{"compound": "orthorhombic barium strontium cadmium sulfide Ba2SrCdS4", "space_group": "Cmmm", "method": "evGW0@r²SCAN", "theoretical E_g [eV]": 2.7}
{"compound": "monoclinic scandium indium yttrium nitride Sc2InYN4", "space_group": "P2/m", "method": "GGA-PBEsol", "enthalpy of formation [eV/atom]": -1.4}